First-principles data

1. KSc(CO3)2 (No. 148): r2SCAN meta-GGA bulk elastic modulus 52 GPa
2. SrTh2O2N2 (No. 166): G0W0@r2SCAN, before the exciton calculated fundamental gap from G0W0 without electron–hole interaction 3.15 eV
3. Ta2RuOsP2 (No. 26): r2SCAN meta-GGA ρ 14.07 g cm⁻³, energy above the convex hull of competing phases 29 meV per atom, atomization energy per atom 6.92 eV atom⁻¹, D(EF) 0.21 per eV per atom
4. CdSiF6 (No. 148): HSE06 hybrid DFT calculated smallest valence-to-conduction band separation at the same k-point 7.46 eV
5. Co3Fe8O16 (No. 3): r2SCAN+U magnetic moment per atom 0.19 μB per atom
6. Cs2Hf2O5 (No. 12): DD-r2SCANH with spin-orbit coupling calculated VBM–CBM gap 6.93 eV
7. Ce3B14 (No. 65): DFT (PBE) ρ 5.29 g cm⁻³, energy above the convex hull of competing phases 112 meV per atom, atomization energy per atom 6.39 eV atom⁻¹, D(EF) 0.61 per eV per atom
8. Sr2MgZnSi2 (No. 26): r2SCAN meta-GGA magnetic moment per atom 0.00 μB per atom